Within PBEsol, SrMgSn2Se4 (Cmmm) is found to have a formation energy of -1.03 eV/atom. Within GAM, Cd4Hg2SeSTe4 (C222, orthorhombic) is found to have a formation energy of -0.31 eV/atom. Cu7Fe (Fm-3m, cubic) was studied in MS-PBEl (remark: not the ground state; doubtful: it includes the strain energy of another functional's geometry), where its formation energy equals 0.09 eV/atom. Pb4SSe2Te (Cccm, orthorhombic) was studied in PET-MAD-S 1.6 (machine-learned potential), where its formation energy equals -0.62 eV/atom. Within r2SCAN, Cd3Hg3S2Te4 (Pm, monoclinic) is found to have a formation energy of -0.37 eV/atom. Co3NiCu2 (Amm2, orthorhombic) was studied in PBEsol, where its formation energy equals 0.12 eV/atom. Co3PtAl4 (Im-3m, cubic) was studied in PBEsol, where its formation energy equals -0.67 eV/atom. Ba2Os3O8 (C2/m) was studied in r2SCAN, where its formation energy equals -1.62 eV/atom. Within rSCAN, LaLuAl2O6 (P4/mmm, tetragonal) (remark: doubtful: it includes the strain energy of another functional's geometry) is found to have a formation energy of -3.59 eV/atom. MoCo2PtSi5 (Cm, monoclinic) was studied in r2SCAN, where its formation energy equals -0.38 eV/atom. AuCuIn2Sn4 (P3m1, trigonal) was studied in PBEsol, where its formation energy equals -0.03 eV/atom. Zr2Ag2Tl3Sn (Fmmm, orthorhombic) was studied in vdW-DF-cx (remark: doubtful: it includes the strain energy of another functional's geometry), where its formation energy equals -0.14 eV/atom.